Simulation summary

[r2SCAN meta-GGA] Nb₂GaC MAX phase, biaxially strained by -0.75% in the (0001) plane: cell volume per atom = 14 Å³ per atom
[DFT (PBEsol)] Zr₂AuZn (Cmmm, #65): K_0 = 125 GPa
[r2SCAN meta-GGA] ScGaAl₂N₄ (P4mm, #99), pressure: 4 GPa: computed band-gap energy = 1.1 eV
[LAK] Cr2GaC (R3m) (remark: doubtful: it includes the strain energy of another functional's geometry): formation energy per atom = 0.2 eV/atom